Calculated properties

According to PBEsol (partly with r2SCAN force constants) + T-matrix and Boltzmann transport, nitrogen in an interstitial position in diamond (carbon) (q = +1, n_def = 1 × 10²⁰ cm⁻³, no scattering by free carriers) (remark: the same calculation in r2SCAN missed its lab check on dopants that give free carriers; from a small supercell, whose images affect the defect strongly; the force constants are rough) has a suppression of the phonon thermal conductivity at 300 K of 71 % and a 300 K thermal resistivity rise due to defects of 1.1 m K/kW. At the r2SCAN + T-matrix and Boltzmann transport level, an arsenic-on-gallium substitution in monoclinic gallium oxide (octahedral Ga site, +2 charge state, free-carrier scattering neglected, defect concentration 1×10²⁰ cm⁻³, directionally averaged) (remark: this method missed its lab check on dopants that give free carriers; the defect's scattering is probably a little low; probably a little high, from the phonon mesh) shows a suppression of the phonon thermal conductivity at 300 K of 7.9 % and a 300 K thermal resistivity rise due to defects of 4.6 m K/kW.